DFT results

With B2GP-PLYP-D3(BJ)//ωB97X-D3(BJ), we obtain for electron-attachment-induced dissociation of gaseous HfCl into Cl⁻ and a neutral hafnium atom (remark: not checked against measurements; spin-contaminated; an atom's spin-orbit lowering may be too small) a thermodynamic threshold energy at 0 K of 1.57 eV.

With r2SCAN-D4//ωB97X-D3(BJ), we obtain for the gas-phase dissociative electron attachment e⁻ + PbOCl2 → PbCl2⁻ + O (remark: not checked against measurements) a thermodynamic threshold energy at 0 K of -0.73 eV.

With B2GP-PLYP-D3(BJ)//ωB97X-D3(BJ), we obtain for dissociative ionization of gaseous MoCl(CO)3 to MoCl(CO)2⁺ + CO + 2e⁻ by electron impact (remark: not checked against measurements; a ground state's spin is unsure) a thermodynamic threshold energy at 0 K of 9.99 eV.

With B2GP-PLYP-D3(BJ)//ωB97X-D3(BJ), we obtain for the gas-phase dissociative electron attachment e⁻ + SnEt2Cl2 → SnEtCl2⁻ + C2H5 (remark: not checked against measurements) a thermodynamic threshold energy at 0 K of -0.40 eV.

Calculations on the gas-phase ion-pair formation e⁻ + ZrCl3(NMe2) → ZrCl2(NMe2)⁺ + Cl⁻ + e⁻ with B2GP-PLYP-D3(BJ)//ωB97X-D3(BJ) (remark: not checked against measurements) yield a thermodynamic threshold energy at 0 K of 8.29 eV.

With CCSD(T)//ωB97X-D3(BJ), we obtain for the electron-induced dipolar dissociation of gaseous MgBr(NH2) into MgBr⁺ and NH2⁻ (remark: not checked against measurements) a thermodynamic threshold energy at 0 K of 10.46 eV.

With B2GP-PLYP-D3(BJ)//ωB97X-D3(BJ), we obtain for the gas-phase dissociative ionization e⁻ + CH2=CMeCOOMe → CH3OC(O)CCH2⁺ (rearranged) + CH3 + 2 e⁻ (parent molecule: methyl methacrylate) (remark: this method's mean absolute error is over its lab check's limit) a thermodynamic threshold energy at 0 K of 12.38 eV.

Calculations on the gas-phase dissociative ionization e⁻ + SnMe(OH) → SnMe + OH⁺ + 2 e⁻ with ωB97M-V//ωB97X-D3(BJ) (remark: not checked against measurements) yield a thermodynamic threshold energy at 0 K of 16.89 eV.

With B2GP-PLYP-D3(BJ)//ωB97X-D3(BJ), we obtain for the gas-phase dissociative ionization e⁻ + Al(EtCp) → Al + EtCp⁺ + 2 e⁻ (remark: not checked against measurements; a ground state's spin is unsure) a thermodynamic threshold energy at 0 K of 11.74 eV.

Calculations on the gas-phase ion-pair formation e⁻ + TeF2 → TeF⁺ + F⁻ + e⁻ with ωB97M-V//ωB97X-D3(BJ) (remark: not checked against measurements) yield a thermodynamic threshold energy at 0 K of 9.47 eV.

Calculations on H atom elimination from RhHCl2 upon gas-phase electron capture to leave the RhCl2⁻ anion with CCSD(T)//ωB97X-D3(BJ) (remark: not checked against measurements; a ground state's spin is unsure) yield a thermodynamic threshold energy at 0 K of -1.00 eV.

With B2GP-PLYP-D3(BJ)//ωB97X-D3(BJ), we obtain for the OH⁻ + AsO(OH) fragmentation channel in DEA to gaseous AsO(OH)2 (remark: not checked against measurements) a thermodynamic threshold energy at 0 K of -0.36 eV.